Calculated properties

Au2In3 (P6_3/mmc, No. 194), (10-11) surface plane; r²SCAN; surface energy σ: 0.8 J m-2
2H-TaS2 (P63/mmc), (0001) surface; r²SCAN+rVV10; surface energy σ: 0.2 J m-2
YC (C2/m), (001) surface; r²SCAN+rVV10; surface energy σ: 1.0 J m-2
CsCl-type LiAg (Pm-3m), (110) surface; r²SCAN; work function Φ: 3.4 eV
AgIr3O8 (C2/m, No. 12); r²SCAN; mean atomic volume: 11 A^3/atom
AlTiB2O6 (C2/c, No. 15); r²SCAN+U; fraction of the positive contribution to thermal expansion canceled by modes with negative Grüneisen parameters at 300 K (r2SCAN+U): 0.00 %; average linear thermal expansion coefficient at 300 K from r2SCAN+U in the full quasi-harmonic approximation: 6.7 ×10⁻⁶ K⁻¹
TlAgGeTe3 (Cc, No. 9); r²SCAN; theoretical bandgap: 0.7 eV
montroydite (mercury monoxide), (011) surface plane; r²SCAN+D4; surface energy σ: 0.4 J m-2
BSO4F (R3, No. 146); HSE06; theoretical bandgap: 9.1 eV
AgCu2Sc3Se6 (C2/m, No. 12); r²SCAN; mean atomic volume: 21 A^3/atom
La4Ni2TiSnO12 (P2_1/m, No. 11); a learned potential, harmonic, on a structure that the potential relaxed and DFT didn't; lowest Γ-point optical phonon frequency from a machine-learned potential (negative if imaginary): -77 cm-1; ω_max(Γ) (MLIP, no LO-TO splitting): 737 cm-1; minimum phonon frequency over cell-doubling q-points with a machine-learned interatomic potential (negative values denote imaginary frequencies): -75 cm-1; imaginary soft-mode frequency from an ML potential (most negative value, 0 if none): -77 cm-1; highest phonon frequency from a machine-learned interatomic potential: 738 cm-1
metaboric acid (P1, No. 1); r²SCAN; bulk modulus: 75 GPa